gaseous InMe2(acac) (name: (acetylacetonato)dimethylindium) was studied in binary-encounter-Bethe (BEB) theory on G0W0 levels//ωB97X-D3(BJ) (remark: not checked against measurements), where its total electron-impact ionization cross section at 10 eV equals 0.309 Å², its total electron-impact ionization cross section at 12 eV equals 1.27 Å², its total electron-impact ionization cross section at 15 eV equals 3.67 Å², its total electron-impact ionization cross section at 20 eV equals 9.35 Å², its total electron-impact ionization cross section at 30 eV equals 17.7 Å² and its total electron-impact ionization cross section at 50 eV equals 25.0 Å².
gaseous BClI (name: chloroiodoboron) was studied in binary-encounter-Bethe (BEB) theory on G0W0 levels//ωB97X-D3(BJ) (remark: not checked against measurements), where its total electron-impact ionization cross section at 10 eV equals 0.175 Å², its total electron-impact ionization cross section at 12 eV equals 0.883 Å², its total electron-impact ionization cross section at 15 eV equals 2.51 Å², its total electron-impact ionization cross section at 20 eV equals 5.20 Å², its total electron-impact ionization cross section at 30 eV equals 8.47 Å² and its total electron-impact ionization cross section at 50 eV equals 10.5 Å².
Within binary-encounter-Bethe (BEB) theory on Hartree-Fock orbitals with an ωB97M-V threshold, gaseous MgH(vinyl) (name: hydrido(vinyl)magnesium) (remark: not checked against measurements) is found to have a total electron-impact ionization cross section at 10 eV of 0.189 Å².
Within binary-encounter-Bethe (BEB) theory on Hartree-Fock orbitals with an ωB97M-V threshold, gaseous NbOBr (name: bromooxoniobium) (remark: not checked against measurements) is found to have a total electron-impact ionization cross section at 10 eV of 0.283 Å².
Within binary-encounter-Bethe (BEB) theory on G0W0 levels//ωB97X-D3(BJ), gaseous ZnEt(NHtBu) (name: (tert-butylamido)(ethyl)zinc) (remark: not checked against measurements) is found to have a total electron-impact ionization cross section at 10 eV of 0.381 Å², a total electron-impact ionization cross section at 12 eV of 1.05 Å², a total electron-impact ionization cross section at 15 eV of 3.38 Å², a total electron-impact ionization cross section at 20 eV of 8.37 Å², a total electron-impact ionization cross section at 30 eV of 15.6 Å² and a total electron-impact ionization cross section at 50 eV of 21.8 Å².
gaseous dmamp (name: 1-dimethylamino-2-methyl-2-propoxyl radical) was studied in binary-encounter-Bethe (BEB) theory on G0W0 levels//ωB97X-D3(BJ) (remark: not checked against measurements), where its total electron-impact ionization cross section at 10 eV equals 0.302 Å², its total electron-impact ionization cross section at 12 eV equals 0.847 Å², its total electron-impact ionization cross section at 15 eV equals 2.51 Å², its total electron-impact ionization cross section at 20 eV equals 7.12 Å², its total electron-impact ionization cross section at 30 eV equals 14.1 Å² and its total electron-impact ionization cross section at 50 eV equals 20.0 Å².
Within binary-encounter-Bethe (BEB) theory on G0W0 levels//ωB97X-D3(BJ), gaseous AuMe(PF3) (name: methyl(trifluorophosphine)gold) (remark: not checked against measurements) is found to have a total electron-impact ionization cross section at 10 eV of 0.0914 Å², a total electron-impact ionization cross section at 12 eV of 0.593 Å², a total electron-impact ionization cross section at 15 eV of 2.17 Å², a total electron-impact ionization cross section at 20 eV of 5.03 Å², a total electron-impact ionization cross section at 30 eV of 9.79 Å² and a total electron-impact ionization cross section at 50 eV of 14.0 Å².
Within binary-encounter-Bethe (BEB) theory on G0W0 levels//ωB97X-D3(BJ), gaseous Si(vinyl)Cl2 (name: dichloro(vinyl)silicon) (remark: not checked against measurements) is found to have a total electron-impact ionization cross section at 10 eV of 0.173 Å², a total electron-impact ionization cross section at 12 eV of 0.535 Å², a total electron-impact ionization cross section at 15 eV of 2.39 Å², a total electron-impact ionization cross section at 20 eV of 5.99 Å², a total electron-impact ionization cross section at 30 eV of 10.9 Å² and a total electron-impact ionization cross section at 50 eV of 14.6 Å².
Within binary-encounter-Bethe (BEB) theory on G0W0 levels//ωB97X-D3(BJ), gaseous TaPhF4 (name: tetrafluoro(phenyl)tantalum) (remark: not checked against measurements) is found to have a total electron-impact ionization cross section at 10 eV of 0.0425 Å², a total electron-impact ionization cross section at 12 eV of 0.679 Å², a total electron-impact ionization cross section at 15 eV of 2.10 Å², a total electron-impact ionization cross section at 20 eV of 6.18 Å², a total electron-impact ionization cross section at 30 eV of 13.0 Å² and a total electron-impact ionization cross section at 50 eV of 19.2 Å².
Within binary-encounter-Bethe (BEB) theory on G0W0 levels//ωB97X-D3(BJ), gaseous Te(CF3)2 (name: bis(trifluoromethyl)tellurium) (remark: not checked against measurements) is found to have a total electron-impact ionization cross section at 10 eV of 0.0918 Å², a total electron-impact ionization cross section at 12 eV of 0.512 Å², a total electron-impact ionization cross section at 15 eV of 1.38 Å², a total electron-impact ionization cross section at 20 eV of 3.34 Å², a total electron-impact ionization cross section at 30 eV of 7.56 Å² and a total electron-impact ionization cross section at 50 eV of 11.9 Å².
gaseous SiMe(NMe2)3 (name: tris(dimethylamino)(methyl)silane) was studied in binary-encounter-Bethe (BEB) theory on G0W0 levels//ωB97X-D3(BJ) (remark: not checked against measurements), where its total electron-impact ionization cross section at 10 eV equals 0.824 Å², its total electron-impact ionization cross section at 12 eV equals 1.89 Å², its total electron-impact ionization cross section at 15 eV equals 4.83 Å², its total electron-impact ionization cross section at 20 eV equals 12.1 Å², its total electron-impact ionization cross section at 30 eV equals 22.6 Å² and its total electron-impact ionization cross section at 50 eV equals 31.0 Å².
gaseous RuCpCl (name: chloro(cyclopentadienyl)ruthenium) was studied in binary-encounter-Bethe (BEB) theory on G0W0 levels//ωB97X-D3(BJ) (remark: not checked against measurements), where its total electron-impact ionization cross section at 10 eV equals 0.757 Å², its total electron-impact ionization cross section at 12 eV equals 2.19 Å², its total electron-impact ionization cross section at 15 eV equals 4.98 Å², its total electron-impact ionization cross section at 20 eV equals 9.65 Å², its total electron-impact ionization cross section at 30 eV equals 16.1 Å² and its total electron-impact ionization cross section at 50 eV equals 21.0 Å².